With r2SCAN ΔSCF, we obtain for a Ga atom (neighbours O at 1.91, 1.91, 1.96 and 2.01 Å; H at 1.57 Å; nearest metal Ga at 2.77 Å; 1.57 Å from the defect) at an O vacancy with one H 2.1 Å away (charge -1; as H on metal; the missing O was bonded to 3 Ga; the metals nearest to the vacant site are Ga at 1.4 Å, Ga at 1.6 Å, Ga at 2.2 Å, Ga at 3.2 Å and Ga at 3.6 Å) in amorphous Ga2O3 (remark: not checked against measurements; a learned potential made the glass; metals trap two of the electrons; without the cell's charged background, about 0.2 eV higher per unit of positive charge) a Ga 2p BE shift vs. mean Ga BE of the defect-free film of -0.39 eV.